compound & space group & method & calculated G0W0+BSE optical gap [eV] & lowest direct excitonic transition energy from G₀W₀ and the Bethe–Salpeter equation [eV] & calculated exciton binding energy included in the optical gap [eV] \\
\hline
SnIn₂ZnO₆ & Ibca & G0W0 with the Bethe-Salpeter equation (from r2SCAN) & 2.80 & 2.80 & 0.18 \\
Ba2InNbO6 & Fm-3m & G0W0 with the Bethe-Salpeter equation (from r2SCAN) & 4.45 & 4.51 & 1.02 \\
In₂Sc₄O₉ & P3̄c1 & G0W0 with the Bethe-Salpeter equation (from r2SCAN) & 5.54 & 5.54 & 0.31 \\